Computed values

According to r2SCAN on HSE06 geometries, a C self-interstitial in 4H-SiC (4H polytype, charge +1, spin 1/2, about C1 symmetry, nucleus: C with 4 Si at 1.84 to 1.90 Å, 3.68 Å from the atom with the most spin, mean of 2 alike) (remark: in a test radical the isotropic part was over 25% off the all-electron value) has a ¹³C Fermi contact term a of 19.4 MHz and a dipolar part of the ¹³C hyperfine interaction, (A∥ − A_iso)/2 of 3.43 MHz.
According to DD-PBE0 on HSE06 geometries, a substitutional F dopant in diamond (C) (charge -1, spin 1, about C3v symmetry, nucleus: C with 4 C at 1.54 to 1.55 Å, 2.51 Å from the atom with the most spin, mean of 3 alike) has a ¹³C Fermi contact term a of 7.10 MHz, a dipolar part of the ¹³C hyperfine interaction, (A∥ − A_iso)/2 of -0.71 MHz and a net unpaired spin inside the atomic Voronoi polyhedron of 0.013 electrons.